DFT results

At the r²SCAN level, Be₇BAs₃ (space group #38) shows a formation energy of -0.1 eV per atom.
According to r²SCAN, Y₂LiGe (space group #225) has a volume of 22 Å³ per atom.
When MnCl2 (CdCl2 type, R-3m) is measured, the formation enthalpy is -115.2 kcal/mol (298 K). According to r2SCAN+U, manganese chloride (space group #2) has a formation energy of -1.6 eV per atom.
At the r²SCAN level, AlFe₂Sc₄Si₃ (space group #8) shows a net magnetic moment of 0.0 μB per atom.